DFT results

crystal	symmetry	method	remark	energy difference ΔE with respect to the wurtzite phase [meV per atom]
CdS	P63/mmc, no. 194	r2SCAN	doubtful: it includes the strain energy of another functional's geometry	135.7
TeZn	P63/mmc, no. 194	PET-OMAD-S (machine-learned potential)	-	257.3
BeO	P42/mnm	r2SCAN	doubtful: it includes the strain energy of another functional's geometry	15.93
ZnO	F-43m	rSCAN	-	8.66
CdTe	P63/mmc, no. 194	MS2	doubtful: it includes the strain energy of another functional's geometry	151.8